Simulation summary

We ran HSE06 on Hf4Cr2ZnCd [#47] (periodic 2/2 multilayer) and found that its heat of formation is 0.2 eV/atom.

We ran PET-OMat-S (machine-learned potential) on LaZnGa2Ge [I4mm] and found that its heat of formation is -0.5 eV/atom.